Calculated properties

An In atom (neighbours O at 2.11, 2.13, 2.13, 2.16 and 2.21 Å; nearest metal Zn at 3.02 Å; 6.9 Å from the defect) at an O vacancy holding one H (charge 0; as H on metal; the missing O was bonded to 2 Ga and 1 Zn; nearest metals Ga at 1.8 Å, Ga at 1.8 Å, In at 3.0 Å, Zn at 3.1 Å and Zn at 4.0 Å) in reduced-density amorphous InGaZnO4 (ρ = 5.24 g cm⁻³) was studied in LAK on r²SCAN geometries (remark: not checked against measurements; a learned potential made the glass; the isotropic part lacks core polarization; this form is never the stable one in HSE06), where its isotropic hyperfine constant A_iso of ¹¹⁵In equals 35.0 MHz, its smallest-magnitude principal value of the ¹¹⁵In hyperfine tensor equals 34.2 MHz, its intermediate-magnitude principal value of the ¹¹⁵In hyperfine tensor equals 34.2 MHz and its principal hyperfine parameter Aii of ¹¹⁵In (largest in magnitude) equals 36.7 MHz.
Within DFT (r2SCAN), the metal with the most spin at an O vacancy holding one H (charge 0; with one electron trapped on metals) in non-crystalline In–Ga–Zn oxide with [In]:[Ga]:[Zn] = 2:1:1 (remark: not checked against measurements; a learned potential made the glass; this method's Ga and In couplings were 30 to 70% too small in two measured radicals; the isotropic part lacks core polarization; such forms are almost never the stable ones; most sites may ionize in a larger cell) is found to have a Fermi contact hyperfine constant for ¹¹⁵In, mean of 7 cases where the site is In of 3488 MHz, a Fermi-contact term of the ¹¹⁵In hyperfine interaction (lowest value among 7 sites where that atom is In) of 1586 MHz, a maximum isotropic ¹¹⁵In hyperfine coupling constant among 7 sites where that atom is In of 7224 MHz and a 1σ spread of ¹¹⁵In A_iso over 7 sites where that metal is In of 2110 MHz.
Within DFT (r2SCAN), an In atom (neighbours O at 2.13, 2.13, 2.15, 2.15, 2.24 and 2.44 Å; nearest metal Zn at 3.02 Å; 4.35 Å from the defect) at an O vacancy holding one H (charge 0; as H on metal; the missing O was bonded to 1 In, 1 Ga and 1 Zn; nearest metals Ga at 1.9 Å, Zn at 2.0 Å, In at 2.1 Å, In at 3.2 Å and In at 3.2 Å) in non-crystalline In–Ga–Zn oxide with [In]:[Ga]:[Zn] = 2:3:1 (remark: not checked against measurements; a learned potential made the glass; it may ionize in a larger cell; this method's Ga and In couplings were 30 to 70% too small in two measured radicals; the isotropic part lacks core polarization; this form is never the stable one in HSE06) is found to have an isotropic hyperfine constant A_iso of ¹¹⁵In of 231 MHz, a smallest-magnitude principal value of the ¹¹⁵In hyperfine tensor of 229 MHz, an intermediate-magnitude principal value of the ¹¹⁵In hyperfine tensor of 230 MHz and a principal hyperfine parameter Aii of ¹¹⁵In (largest in magnitude) of 232 MHz.
Within DFT (r2SCAN), an In atom (neighbours O at 2.07, 2.13, 2.15, 2.21, 2.27 and 2.43 Å; nearest metal Ga at 2.94 Å; 4.46 Å from the defect) at an O vacancy with one H 3.4 Å away (charge 0; as H on metal; the missing O was bonded to 2 In and 1 Ga; the metals nearest to the vacant site are In at 2.0 Å, In at 2.1 Å, In at 3.4 Å, In at 3.5 Å and In at 3.7 Å) in amorphous In-Ga-O with In:Ga = 3:1 (remark: not checked against measurements; a learned potential made the glass; this method's Ga and In couplings were 30 to 70% too small in two measured radicals; the isotropic part lacks core polarization; this form is never the stable one in HSE06) is found to have an isotropic hyperfine constant A_iso of ¹¹⁵In of 45.1 MHz, a smallest-magnitude principal value of the ¹¹⁵In hyperfine tensor of 43.4 MHz, an intermediate-magnitude principal value of the ¹¹⁵In hyperfine tensor of 44.0 MHz and a principal hyperfine parameter Aii of ¹¹⁵In (largest in magnitude) of 47.9 MHz.